{"formula": "Sc incorporated on an interfacial Al lattice site in a commensurate Al₃Sc(111)/Ru(0001) heterostructure", "case": "one antisite atom per 0.87 nm², matched at 3:13 surface cells, rotated by 16.1°, Ru strained by 2.7% and 2.7%", "xc": "RPBE", "remark": "the same calculation in r2SCAN missed its lab check; an idealized interface, with no sites tried inside the Ru; the conductor would break within itself first", "Rice-Wang change in the work of separation per antisite atom, antisite on the Ru fracture surface (negative if embrittling) [eV]": -0.34}
{"formula": "substitutional Si on a Ti site at the C54 TiSi₂(001)/N-terminated TiN(111) coincidence interface", "case": "one antisite atom per 1.38 nm², matched at 7:19 surface cells, rotated by 4.2°, TiN strained by -3.1% and -3.6%, with a the shortest axis and c the longest", "xc": "RPBE", "remark": "the same calculation in r2SCAN missed its lab check; an idealized interface, with no sites tried inside the TiN; may depend strongly on the coverage; the fracture surfaces are metastable; the host has moments that may be an artifact; the conductor would break within itself first", "negative of the Rice–Wang embrittling potency for an antisite atom on the TiN fracture surface [eV]": -3.29}
{"formula": "Ni substituting for Si at the coincidence interface of Si-terminated NiSi2(111) with N-terminated TiN(111)", "case": "one antisite atom per 0.88 nm², matched at 7:12 surface cells, rotated by 10.9°, TiN strained by -2.8% and -2.8%", "xc": "r²SCAN", "remark": "this method missed its lab check; an idealized interface, with no sites tried inside the TiN; the conductor would break within itself first; the fracture surfaces are metastable", "negative of the Rice–Wang embrittling potency for an antisite atom on the NiSi₂ fracture surface [eV]": -0.67, "work-of-separation change per unit area with the antisite atom on the NiSi₂ fracture surface [J/m^2]": -0.12}
{"formula": "Si substituting for Co at the coincidence interface of Si-terminated CoSi2(111) with Ru(0001)", "case": "one antisite atom per 0.86 nm², matched at 7:13 surface cells, rotated by 5.2°, Ru strained by 2% and 2%", "xc": "GGA-PBEsol", "remark": "the same calculation in r2SCAN missed its lab check; an idealized interface, with no sites tried inside the Ru; the conductor would break within itself first", "Rice-Wang change in the work of separation per antisite atom, antisite on the Ru fracture surface (negative if embrittling) [eV]": -0.22}
{"formula": "Co_Si at the CoSi₂(111)/Ti(0001) coincidence interface (Si-terminated CoSi₂)", "case": "one antisite atom per 0.86 nm², matched at 7:12 surface cells, rotated by 10.9°, Ti strained by -2.2% and -2.2%", "xc": "GGA-PBEsol", "remark": "the same calculation in r2SCAN missed its lab check; an idealized interface, with no sites tried inside the Ti; the partner has distorted; the interface was relaxed in a higher electronic state; the conductor would break within itself first", "Rice-Wang change in the work of separation per antisite atom, antisite on the Ti fracture surface (negative if embrittling) [eV]": 0.19}